Simulation summary

PtVS2 in P63/mmc by r²SCAN → permittivity at 633 nm (ε1) 7.5, permittivity at 633 nm (ε2) 14
La2MgAg4Zn3 in P-4m2 by r²SCAN → permittivity at 633 nm (ε1) -11, permittivity at 633 nm (ε2) 13
Ti5H6 in Immm by r²SCAN → permittivity at 633 nm (ε1) 1.9, permittivity at 633 nm (ε2) 18
Ni5Pd3 in P4/mmm by r²SCAN → permittivity at 633 nm (ε1) -15, permittivity at 633 nm (ε2) 18